MACE-MPA-0 (machine-learned potential) predicts that orthorhombic Co$_{2}$RhIrTa$_{4}$ (space group Amm2) has a lowest optical phonon at the zone centre (negative if imaginary) of -51.28 cm⁻¹.